Calculated properties

monoclinic Mg₂ZnO₃ (Cc, no. 9) | r2SCAN | bulk elastic modulus 133 GPa
monoclinic RbLiTiSe₃ (C2/c, no. 15) | r2SCAN+rVV10 | per-atom electron population of the occupied Rb(4p) states 6.0 | mean energy of the filled rubidium 4p states measured from the valence band edge -10.57 eV | per-atom electron population of the occupied Ti(3d) states 2.6 | mean energy of the filled titanium 3d states measured from the valence band edge -2.39 eV | per-atom electron population of the occupied Se(4p) states 4.9 | mean energy of the filled selenium 4p states measured from the valence band edge -2.16 eV
MnNb3S6 (P6322) | r2SCAN (remark: metallic, and in good metals electrons carry most of the heat) | κe at 300 K (Wiedemann–Franz, PBEsol) 8.3 W/m·K | K/μ 1.45 | speed of longitudinal sound waves 5.53 km s⁻¹ | speed of sound (transverse waves) 3.31 km s⁻¹ | average acoustic velocity 3.66 km s⁻¹ | TD 413 K | theoretical minimum κL 0.97 W/m·K
trigonal CsIrV₂O₈ (P-3, no. 147) | r2SCAN | Ir local moment 0.77 μ_B
hexagonal ScTaB₄ (P6/mmm, no. 191) | r2SCAN | Im ε_inter at ħω = 3 eV 15 | Im ε_inter at ħω = 5 eV 8.6
La2Au2Bi (P4/mbm) | r2SCAN+rVV10 | shortest Au–Au bond length 2.80 Å | La–Au nearest-neighbor distance 3.11 Å | Au–Bi nearest-neighbor distance 3.19 Å
monoclinic CaPd₃Sb₂ (C2/m, no. 12) | r2SCAN | reflectance at a wavelength of 450 nm 38 % | reflectance at a wavelength of 550 nm 44 % | reflectance at a wavelength of 633 nm 53 % | reflectance at a wavelength of 650 nm 55 %
triclinic C₇H₁₄ClN₁₀O₆Pr (P-1, no. 2) | r2SCAN+rVV10 | per-atom electron population of the occupied N(2p) states 3.4 | mean energy of the filled nitrogen 2p states measured from the valence band edge -4.76 eV | per-atom electron population of the occupied H(1s) states 0.5 | mean energy of the filled hydrogen 1s states measured from the valence band edge -6.18 eV | per-atom electron population of the occupied Cl(3p) states 5.6 | mean energy of the filled chlorine 3p states measured from the valence band edge -1.49 eV
trigonal KPbCeBr₆ (P-31c, no. 163) | r2SCAN+U | per-atom electron population of the occupied Ce(4f) states 1.2 | mean energy of the filled cerium 4f states measured from the valence band edge -0.16 eV | per-atom electron population of the occupied Br(4p) states 5.4 | mean energy of the filled bromine 4p states measured from the valence band edge -2.26 eV
monoclinic TiPd₄Al (C2/m, no. 12) | r2SCAN | atomic volume 14.8 Å^3/atom
cubic MgNiCuIn (F-43m, no. 216) | r2SCAN | per-atom electron population of the occupied In(5p) states 3.1 | In 5p-band center vs. EF (occupied states) -3.34 eV
orthorhombic Sc₂TiNi₂ (Immm, no. 71) | r2SCAN | CIE L* 78 | color coordinate a* 4 | CIE 1976 b* coordinate 3 | CIELAB chroma C* 5